Simulation summary

formula, symmetry, case, method, remark, result
NTa2, P-3m1, r2SCAN-optimized geometry, DFT-PBEsol, -, G/A (ballistic) across (0001) 0.906 ×10¹⁵ S/m²; G/A (ballistic) across (10-10) 0.695 ×10¹⁵ S/m²; G/A (ballistic) across (11-20) 0.695 ×10¹⁵ S/m²; G/A (ballistic) across (10-11) 0.747 ×10¹⁵ S/m²
AlLaPt, Pnma, "r²SCAN geometry, b < a < c setting", r2SCAN+SOC, -, G/A (ballistic) across (001) 0.165 ×10¹⁵ S/m²; G/A (ballistic) across (100) 0.249 ×10¹⁵ S/m²; G/A (ballistic) across (010) 0.220 ×10¹⁵ S/m²; G/A (ballistic) across (110) 0.243 ×10¹⁵ S/m²; G/A (ballistic) across (101) 0.218 ×10¹⁵ S/m²; G/A (ballistic) across (011) 0.212 ×10¹⁵ S/m²
B2IrMo2, Pnnm, "r²SCAN meta-GGA geometry, axes labelled b, a, c from longest to shortest", DFT-PBEsol, -, G/A (ballistic) across (001) 0.461 ×10¹⁵ S/m²; G/A (ballistic) across (100) 0.427 ×10¹⁵ S/m²; G/A (ballistic) across (010) 0.591 ×10¹⁵ S/m²; G/A (ballistic) across (110) 0.524 ×10¹⁵ S/m²; G/A (ballistic) across (101) 0.453 ×10¹⁵ S/m²; G/A (ballistic) across (011) 0.484 ×10¹⁵ S/m²
AuIn2, Fm-3m, -, r2SCAN+SOC, not checked against measurements, G/A (ballistic) across (001) 0.639 ×10¹⁵ S/m²; G/A (ballistic) across (110) 0.642 ×10¹⁵ S/m²; G/A (ballistic) across (111) 0.667 ×10¹⁵ S/m²; orientation-averaged ballistic conductance per unit area 0.649 ×10¹⁵ S/m²
B2 RhTi, -, r2SCAN-optimized geometry, DFT-PBEsol, the lattice has imaginary phonons at 295 K in one or more functionals, G/A (ballistic) across (001) 1.39 ×10¹⁵ S/m²; G/A (ballistic) across (110) 1.41 ×10¹⁵ S/m²; G/A (ballistic) across (111) 1.42 ×10¹⁵ S/m²
Mg3Ni2Ti, Fd-3m, r2SCAN-optimized geometry, LAK, -, G/A (ballistic) across (001) 0.326 ×10¹⁵ S/m²; G/A (ballistic) across (110) 0.330 ×10¹⁵ S/m²; G/A (ballistic) across (111) 0.339 ×10¹⁵ S/m²
In11Sr3, Immm, "r2SCAN-relaxed structure, a < b < c", LAK, -, G/A (ballistic) across (001) 0.370 ×10¹⁵ S/m²; G/A (ballistic) across (100) 0.395 ×10¹⁵ S/m²; G/A (ballistic) across (010) 0.309 ×10¹⁵ S/m²; G/A (ballistic) across (110) 0.387 ×10¹⁵ S/m²; G/A (ballistic) across (101) 0.391 ×10¹⁵ S/m²; G/A (ballistic) across (011) 0.349 ×10¹⁵ S/m²
CuHf4P, P4/mcc, r2SCAN-optimized geometry, DFT-PBEsol, -, G/A (ballistic) across (001) 0.545 ×10¹⁵ S/m²; G/A (ballistic) across (100) 0.417 ×10¹⁵ S/m²; G/A (ballistic) across (110) 0.418 ×10¹⁵ S/m²; G/A (ballistic) across (101) 0.516 ×10¹⁵ S/m²; G/A (ballistic) across (111) 0.505 ×10¹⁵ S/m²